DFT results

Calculations on WMoTe4 [P-6m2] with rev-vdW-DF2 (remark: without LO-TO splitting) yield a top optical phonon of 282 cm-1. Calculations on AgCoRhF₆ [P4₂nm, tetragonal] with DFT (r2SCAN) yield a net moment of 0.33 μB/atom. Calculations on GeSi₂O₆ [C222, orthorhombic] (at p = 12 GPa) with PW91 yield a mean electron mass of 0.57 m_e. With PBE+D4, we obtain for α-cristobalite gallium phosphate an energy relative to the P3121 structure of 17.16 meV/atom. With DFT (PBEsol), we obtain for ZnSiN₂ (zinc silicon nitride) [R3m, rhombohedral] a volume of 10.5 Å³/atom. Calculations on KLaSn₂O₆ [P4/mmm, tetragonal] with DFT (PBEsol) (remark: without LO-TO splitting) yield a top optical phonon of 732 cm-1. With DFT (PBE), we obtain for ordered Hf₀.₅Zr₀.₅C [R3̄m, rhombohedral] (-1.5% (0001) biaxial strain) a calculated band gap of 0.00 eV. With hybrid DFT (HSE06), we obtain for ordered PbZr₀.₅Ti₀.₅O₃ [P4mm, tetragonal] (uniaxially strained by +1% along [110]) a calculated band gap of 3.72 eV. Calculations on MnCoNi₆ [P4/mmm, tetragonal] with SevenNet-0 (machine-learned potential) yield a lowest optical phonon at the zone centre (negative if imaginary) of 132.3 cm⁻¹. Calculations on TiSiO₄ (titanium orthosilicate) [C2, monoclinic] (biaxially strained by +2% in the (001) plane, cell otherwise fixed) with HSE06+D3(BJ)-ATM yield a calculated smallest direct gap of 5.408 eV. Calculations on YScInN₃ [P3m1, trigonal] (+3% [112̄0]/[11̄00] shear strain) with DFT (PBE) yield a calculated smallest direct gap of 1.936 eV. With HSE06@PBE, we obtain for ordered Si₀.₅Ge₀.₅O₂ [Cmmm, orthorhombic] (biaxially strained by -2.25% in the (001) plane, cell otherwise fixed) a calculated smallest direct gap of 5.683 eV.